| Compound | Space group | Theory | E_form [eV atom⁻¹] |
|---|---|---|---|
| C12H12N2O8U | P-1, no. 2 | r²SCAN+rVV10 | -0.7 |
| FeRu3V | P-1, no. 2 | r2SCAN | 0.0 |
| Ir3La2RhSn4 | P-4m2, no. 115 | r2SCAN | -0.7 |
| BiLa2Pt2 | P4/mbm, no. 127 | r²SCAN+rVV10 | -1.2 |
| NbNi4As2 | P42/mnm | r2SCAN | -0.3 |
| AlFrPo2 | C2/c, no. 15 | r²SCAN+rVV10 | -0.7 |
| Fe3Ir13 | Amm2, no. 38 | r2SCAN | -0.1 |
| AgCuSn2S4 | Fmm2 | r2SCAN | -0.3 |
| CuPt | P4/mmm, no. 123 | r2SCAN | -0.2 |
| As2CsLiSn | C2/m, no. 12 | r²SCAN+rVV10 | -0.6 |
| CoPtTi2 | P2/m, no. 10 | r2SCAN | -0.6 |
| Cs3Pu2ScSe6 | C2/m, no. 12 | r²SCAN+rVV10 | -1.8 |
| Rh2CoSn | I4/mmm | r2SCAN | -0.3 |
| Al4HfV2 | I4/mmm, no. 139 | r2SCAN | -0.4 |
| Pd2Pt9Rh | P4/mmm, no. 123 | r2SCAN | 0.0 |
| AgCrI6Tl2 | R3, no. 146 | r²SCAN+U+rVV10 | -0.5 |
| SrScAsO | Pmc21 | r2SCAN | -2.3 |
| Al6B8O24YYb | R32, no. 155 | r2SCAN | -3.0 |
| Mg4Pt3 | R-3m, no. 166 | r2SCAN | -0.8 |
| Ni4SbZr | F-43m, no. 216 | r2SCAN | -0.3 |
| FeNbPt3 | C2/c, no. 15 | r2SCAN | -0.5 |
| Pd8GaAl2 | Immm | r2SCAN | -0.6 |
| Cl8CsIn3 | P-3m1, no. 164 | r²SCAN+rVV10 | -1.5 |
| BiCmO3 | C2/m | r2SCAN | -2.4 |
| Ag4BaIn4 | P4_2/nmc, no. 137 | r2SCAN | -0.2 |
| Sc2Rh3Zn2 | C2/m | r2SCAN | -0.7 |
| Ca6Mn8O23Sr2 | Pmm2, no. 25 | r²SCAN+U | -2.5 |
| Cs2F6IrK | Fm-3m, no. 225 | r2SCAN | -2.6 |
| CoRhZr4 | I422, no. 97 | r2SCAN | -0.4 |
| Zr4Co3In16 | P4/mmm | r2SCAN | -0.1 |
| AgGeLi2 | R-3m, no. 166 | r2SCAN | -0.3 |
| KNaNbBr6 | P-31c | r²SCAN+rVV10 | -1.4 |